Simulation summary

formula, functional, remark, result
YRh₂(111) [Fd3̄m] deposited on CaAg(010) [Cmcm], r2SCAN+rVV10, -, work of separation 2.34 J m⁻²; shortest distance across the interface 2.63 angstrom; ΔΦ (YRh₂ relative to CaAg) 0.564 eV
Pnma LaCrO3(001) on R-3c LaAlO3(10-14), r2SCAN+rVV10, -, work of separation 3.87 J m⁻²; shortest distance across the interface 1.89 angstrom; interface dipole (ID) -0.122 eV
lithium(110) in contact with hafnium carbide (001) (rock salt type), r2SCAN+rVV10, -, work of separation 1.61 J m⁻²; adhesion work (no more than twice the surface energy of the metal) 1.10 J m⁻²; θc 0 °; metal–substrate distance 1.98 angstrom
Fm-3m Ag(111) on I-42d CaGeN2(101), r2SCAN+rVV10, this method failed a lab check: work of separation, work of separation 1.19 J m⁻²
Ti₉Se₂(010) [Pbam] deposited on hafnium disilicide (021) [Cmcm], r2SCAN+rVV10, -, work of separation 2.12 J m⁻²; shortest distance across the interface 2.42 angstrom; ΔΦ (Ti₉Se₂ relative to HfSi₂) -0.831 eV
"silver(110) [Fm3̄m] deposited on RbErS₂(101̄4) [R3̄m], coincidence cell 3", r2SCAN+rVV10, this method failed a lab check: work of separation, work of separation 0.695 J m⁻²
R-3c InF3(01-12) on P63/mmc MoSe2(0001), r2SCAN+rVV10, -, work of separation 0.254 J m⁻²; shortest distance across the interface 2.99 angstrom; interface dipole (ID) 0.194 eV
dinickel silicide (001) [Pnma] deposited on distrontium germanide (100) [Pnma], r2SCAN+rVV10, this method failed a lab check: work of separation, work of separation 1.84 J m⁻²